Task: estimate the RPBE//rev-vdW-DF2 result for C6* (chain) → CCCC* + C2* on Mo(321) (chain-C6: a chain of bare carbon atoms) (remark: further bonds break past the saddle).
Answer: ETS − EIS, with the adsorbed reactant as initial state 0.49 eV

Task: estimate the RPBE//rev-vdW-DF2 result for (CH3)3CN ligand loss from Mo((CH3)3CN)(NH2)* to give Mo(NH2)* and (CH3)3CN* on the Mo/N-terminated β-Mo2N(001) surface (remark: the program warned about an electronic state).
Answer: ETS − EIS, with the adsorbed reactant as initial state 1.71 eV

Task: estimate the RPBE//rev-vdW-DF2 result for the decomposition of chemisorbed or physisorbed SiH2CH3 to surface-bound SiHCH3 and H on Co/Si-terminated CoSi(100).
Answer: ETS − EIS, with the adsorbed reactant as initial state 0.09 eV

Q: What does RPBE//rev-vdW-DF2 give for the dissociation of SiH2OC(CF3)(CHC(CF3)(O))* into hfac* and SiH2* on the Cu(111) surface (hfac: hexafluoroacetylacetonate) (remark: the top lies below the separated reactants or products)?
A: The ETS − EIS, with the adsorbed reactant as initial state is 0.71 eV.

Task: estimate the r²SCAN+rVV10//rev-vdW-DF2 result for CH3OH(a) → CH2OH(a) + H(a) on the Rh(111) surface with a preadsorbed chlorine density of 7.0 atoms/nm² (1.01 nm² of surface per periodic cell) (remark: the same calculation in rev-vdW-DF2 missed its lab check on clean surfaces' barriers; the slab's lower magnetic state isn't used).
Answer: ETS − EIS, with the adsorbed reactant as initial state 0.97 eV, reverse activation energy relative to the separately adsorbed products 0.51 eV, energy of the activated complex relative to the reactant in the gas phase 0.35 eV and transition-state destabilization relative to the clean surface, both energies referenced to the gas (positive = less stable) 0.53 eV

Q: What does r²SCAN+rVV10//rev-vdW-DF2 give for the reaction CH2C(O)CHC(C)O* → CC(O)CHCO* + CH2* on Co(0001) (remark: the same calculation in rev-vdW-DF2 missed its lab check; its magnetic state may differ from rev-vdW-DF2's)?
A: The ETS − EIS, with the adsorbed reactant as initial state is 1.36 eV.

Q: What does RPBE//rev-vdW-DF2 give for SiCl2CH3* → SiClCH3* + Cl* on Ru(0001)?
A: The ETS − EIS, with the adsorbed reactant as initial state is 0.14 eV.

Task: estimate the r²SCAN+rVV10//rev-vdW-DF2 result for H2O* → OH* + H* on Si-terminated CoSi2(111) with 16.1 Si/nm² preadsorbed (1.12 nm² of surface per periodic cell) (remark: the same calculation in rev-vdW-DF2 missed its lab check on clean surfaces' barriers).
Answer: ETS − EIS, with the adsorbed reactant as initial state 0.13 eV, reverse activation energy relative to the separately adsorbed products 1.68 eV and energy of the activated complex relative to the reactant in the gas phase -0.06 eV

Q: What does r²SCAN+rVV10//rev-vdW-DF2 give for the decomposition of surface-bound Ti(CH3)Cl3 to surface-bound TiCl3 and CH3 on silicon-terminated C54-TiSi2(111) (remark: the same calculation in rev-vdW-DF2 missed its lab check; the surface itself rearranges)?
A: The ETS − EIS, with the adsorbed reactant as initial state is 0.15 eV and the energy of the activated complex relative to the reactant in the gas phase is -0.93 eV.

Task: estimate the optB88-vdW//rev-vdW-DF2 result for cyclo[CCCH2CH2CCCH2CH2]* → cyclo[CCCH2CH2CCCH2CH]* + H* on Ir(211) (remark: the same calculation in rev-vdW-DF2 missed its lab check).
Answer: ETS − EIS, with the adsorbed reactant as initial state 0.66 eV

Q: What does RPBE//rev-vdW-DF2 give for the decomposition of chemisorbed or physisorbed CH3CH(CH3)NCCH3 to surface-bound CH3CH(CH3)NCCH2 and H on Al/Ni-terminated NiAl(110)?
A: The ETS − EIS, with the adsorbed reactant as initial state is 1.49 eV.

Task: estimate the rev-vdW-DF2 result for Al(CH3)3Cl(ads) → Al(CH3)2Cl(ads) + CH3(ads) on RuAl(100) with Al termination (remark: this method missed its lab check; an adsorbate has partly split; only an estimate, as no saddle converged).
Answer: ETS − EIS, with the adsorbed reactant as initial state 0.41 eV

Task: estimate the rev-vdW-DF2 result for Al(CH3CH(CH2)CH3)Cl* → Al(CH3CH(CH2)CH3)* + Cl* on the Al/Sc-terminated Al3Sc(111) surface (remark: this method missed its lab check).
Answer: ETS − EIS, with the adsorbed reactant as initial state 0.19 eV

Q: What does RPBE//rev-vdW-DF2 give for the reaction Ni(dmap)2* → Ni(CH3N(CH3)CH2C(CH3)O)(dmap)* + H* on Ni-terminated δ-Ni2Si(100) (axes b < a < c) (dmap: 1-dimethylamino-2-propoxide) (remark: the barrier may be too low, as DFT didn't follow the whole path)?
A: The ETS − EIS, with the adsorbed reactant as initial state is 1.28 eV and the energy of the activated complex relative to the reactant in the gas phase is 0.91 eV.

Q: What does RPBE//rev-vdW-DF2 give for surface decomposition of COH* to CO* + H* on the Si termination of tetragonal-phase MoSi2(112)?
A: The ETS − EIS, with the adsorbed reactant as initial state is 0.88 eV.

Q: What does rev-vdW-DF2 give for the decomposition of chemisorbed or physisorbed CHCNCH to surface-bound CHNCC and H on Al/Co-terminated CoAl(110) (remark: this method missed its lab check)?
A: The ETS − EIS, with the adsorbed reactant as initial state is 1.11 eV.

Task: estimate the rev-vdW-DF2 result for the decomposition of chemisorbed or physisorbed HfNBr2 to surface-bound HfNBr and Br on Hf/N-terminated HfN(100) (remark: this method missed its lab check; the program warned about an electronic state).
Answer: ETS − EIS, with the adsorbed reactant as initial state 0.88 eV

Q: What does r²SCAN+rVV10//rev-vdW-DF2 give for the CH3NH2* → CH3NH* + H* step on the Si-terminated IrSi(011) slab (axes b < a < c) (remark: the same calculation in rev-vdW-DF2 missed its lab check)?
A: The ETS − EIS, with the adsorbed reactant as initial state is 0.80 eV and the energy of the activated complex relative to the reactant in the gas phase is -1.02 eV.

Task: estimate the RPBE//rev-vdW-DF2 result for the reaction AlH2* → AlH* + H* on Al-terminated Al3Ti(110).
Answer: ETS − EIS, with the adsorbed reactant as initial state 0.40 eV

Task: estimate the RPBE//rev-vdW-DF2 result for H atom transfer from adsorbed AlH(CH3)2Cl to the Al-terminated Al3Ta(110) surface, leaving Al(CH3)2Cl*.
Answer: ETS − EIS, with the adsorbed reactant as initial state 1.13 eV

Task: estimate the rev-vdW-DF2 result for the TaN(10-11) surface reaction Ta(NH3)Br4* → Ta(NH2)Br4* + H* (ε phase, N-terminated slab) (remark: this method missed its lab check; a reactant or product has no intact minimum).
Answer: ETS − EIS, with the adsorbed reactant as initial state 1.17 eV

Task: estimate the r²SCAN+rVV10//rev-vdW-DF2 result for the reaction Ti(CH3CH(CH3)O)* → Ti* + CH3CH(CH3)O* on N/Ti-terminated TiN(100) (remark: the same calculation in rev-vdW-DF2 missed its lab check).
Answer: ETS − EIS, with the adsorbed reactant as initial state 1.58 eV

Task: estimate the optB88-vdW//rev-vdW-DF2 result for the elementary step CH3I* + * → CH3* + I* on θ-CuAl2(001) with Al termination (remark: the same calculation in rev-vdW-DF2 missed its lab check).
Answer: ETS − EIS, with the adsorbed reactant as initial state 0.55 eV and energy of the activated complex relative to the reactant in the gas phase 0.00 eV

Task: estimate the rev-vdW-DF2 result for the reaction Al(CH3CH(CH3)O)(C2H5)2* → Al(CH3CH(CH3)O)(C2H5)* + C2H5* on Al-terminated γ-TiAl(110) (remark: this method missed its lab check).
Answer: ETS − EIS, with the adsorbed reactant as initial state 0.04 eV and energy of the activated complex relative to the reactant in the gas phase -1.99 eV